First-principles data

* HfZrO4 (space group Pc), F on O's site next to Y on Hf's site, polar orthorhombic phase, Hf and Zr in alternate (001) planes, charge +1, spin 1/2, on the O site with 2 Hf and 1 Zr at a mean 2.11 Å, about C1 symmetry, nucleus: Zr with 7 O at 2.05 to 2.24 Å, 2.17 Å from the atom with the most spin: r2SCAN on HSE06 geometries (remark: a lower, rearranged state exists; the isotropic part lacks core polarization; in a test radical the isotropic part was over 25% off the all-electron value) axial ⁹¹Zr hyperfine coupling b (A∥ = a + 2b) -0.49 MHz
* non-crystalline In–Ga–Zn oxide with [In]:[Ga]:[Zn] = 1:1:4, O atom (bonded to 1 In and 3 Zn; 3.91 Å from the defect) at an O vacancy (charge +2; the missing O was bonded to 1 Ga and 3 Zn; nearest metals Ga at 1.8 Å, Zn at 2.0 Å, Zn at 2.3 Å, Zn at 2.5 Å and Ga at 2.9 Å): DFT (r2SCAN) (remark: not checked against measurements; a learned potential made the glass; without the cell's charged background, about 0.2 eV higher per unit of positive charge; with the core hole its sign may differ) initial-state O 1s binding-energy shift (relative to its element's mean in the defect-free film) -0.53 eV, initial-state O 1s binding-energy shift (relative to the same atom without the defect) 0.08 eV
* palladium monosilicide (PdSi) (space group Pnma, No. 62), MnP-type structure, axes b < a < c, in tension along [010], other stresses relaxed: DFT-PBEsol (remark: not checked against measurements; in r2SCAN an instability sets in before the peak) engineering tensile strain at the peak stress 17.5 %
* Si$_{30}$B$_{8}$O$_{72}$ model of borosilicate glass with four B for every 15 Si, one NH3 molecule, at one cell's bottleneck, in a ring of 8 Si, 2 B and 10 O atoms, centred 2.02 Å from the nearest atom of the undisturbed glass, closest contact H to O 2.28 Å, at the transition state: r2SCAN+rVV10 (remark: the glass is a bond-switching model) Bader charge of the molecule 0.04 e, longest bond length in the molecule 1.020 Å, largest displacement of an atom of the glass 0.85 Å, strain energy of the glass 0.42 eV
* (0001) face of β-Si$_{3}$N$_{4}$ bearing 6.0 NH$_{2}$ and 6.0 NH per 100 Å², reaction N-SiMe(NMe2)2* + NH3 → N-SiMe(NH2)(NMe2)* + HNMe2 (co-reactant's ligand exchange; following N-H* + SiMe(NMe2)3 → N-SiMe(NMe2)2* + HNMe2; the grafted Si is bonded to one NH of the surface), 1.50 nm² cell: HSE06-D3(BJ)//r2SCAN+rVV10 with a ωB97M-V cluster correction (remark: not checked against measurements) adsorption energy before reaction (negative if bound) -0.39 eV, reaction energy (from the separated reactants to the separated products) 0.03 eV, reaction energy (from the separated reactants to the adsorbed products, before desorption) -0.32 eV, desorption energy of the gaseous product 0.35 eV
* α-cristobalite SiO$_{2}$(101) surface with 4.9 single silanol groups per nm², band of the bend of OH bonded to Si (mixed with the Si-O stretch of OH bonded to Si; motion of the slab's own bonds; 5 modes per cell) at the reacting site after the step O-SiMe3* + BCl3 → O-BCl2* + SiMe3Cl (earlier: SiMe3(NMe2) binds at O-H and loses NMe2 as HNMe2), 1.6 nm² cell: rev-vdW-DF2 (remark: such values missed their lab check in r2SCAN+rVV10; the product may have lower forms) harmonic wavenumber (intensity-weighted mean) 863 cm-1
* near-interface Ga dangling bond (three N neighbours) with an extra Cl, Si$_{3}$N$_{4}$ on polar-face Al$_{0.25}$Ga$_{0.75}$N, 0.6 Å into the Al0.25Ga0.75N from interface 1, the metal face, (0001), of Al0.25Ga0.75N against Si3N4: hybrid DFT (HSE06) (remark: one site in one model; the defect moves or rebonds away from this site; the site was built around H, so may be tight; a lower structure may be missing; the passivant also bonds to other atoms; not checked against measurements) binding energy (positive if bound) relative to a free Cl atom (Fermi level at the CBM of Al0.25Ga0.75N) 2.17 eV
* pristine In$_{0.5}$Ga$_{0.5}$As(110), surface As atom (bonded to 2 Ga and In, and to F of the adsorbate; 0.7 Å below the adsorbate-free surface's top heavy atom) beside reacted SF6 (split into F3S (with no bond to the surface), F (on In), F (on As) and F (on Ga)), coverage 0.69 per nm²: r2SCAN+rVV10 (remark: the alloy is an ordered stand-in; other products may be lower) shortest bond length As-Ga 2.44 Å, longest bond length As-Ga 2.52 Å, bond length As-In 2.68 Å, bond length As-F (to the adsorbate) 1.79 Å
* P substituted at the Ru position in non-crystalline Ru$_{70}$Ta$_{30}$, mean over sites: DFT (r2SCAN) (remark: not checked against measurements; a learned potential made the glass; sites were chosen for an easy hop of the host's atom) binding energy to a neighbouring Ru vacancy (positive if they attract) 0.22 eV, barrier to hop into a neighbouring Ru vacancy 0.35 eV
* NbI5 adsorbed on Si-terminated NbSi2(10-12) precovered with 6.5 CH3 per nm², 1.53 nm² cell: optB88-vdW//rev-vdW-DF2 (remark: the same calculation in rev-vdW-DF2 missed its lab check on clean surfaces; the surface itself rearranges; includes a transfer of charge that depends on the cell, and is probably overstated; may include a further rebuilding of the surface) adsorption energy (negative if bound) -1.41 eV
* the aqueous conversion of [In(C2H3O2)3(H2O)3] (octahedral, singlet, ligand bound by 3 carboxyl O) to [In(C2H3O2)3(H2O)2] (pentagonal bipyramidal, singlet, ligand bound by 5 carboxyl O), balanced by liquid water; ligand, in any protonation state: acetate: LC-ωPBE-D3(BJ)/SMD//B3LYP-D4 with no outer waters (remark: not checked against measurements) standard Gibbs energy change at 25 °C -0.2 kJ/mol
* polar orthorhombic (Pca21) HfO$_{2}$ with Al on 12.5% of the cation sites and compensating vacancies on 3.12% of the O sites, clamped to the polar phase's (001) plane at -2% biaxial strain, in its own lowest orientation, one quasi-random Hf28Al4O62 cell: r2SCAN+rVV10 volume per cation site 33.08 Å³, mean in-plane stress (positive if tensile) 0.6 GPa